First-principles data

Task: estimate the DFT-PBEsol result for HoY$_{3}$N$_{4}$ [Pm-3m].
Answer: energy of mixing ΔE$_{mix}$ (reference states: HoN and YN, both in space group Fm-3m) -1.997 meV/atom, VRH Poisson's ratio 0.200, isotropic aggregate V$_{P}$ 6.885 km s⁻¹, speed of sound (shear waves, polycrystal) 4.218 km s⁻¹ and Θ$_{D}$ (elastic) 572.5 K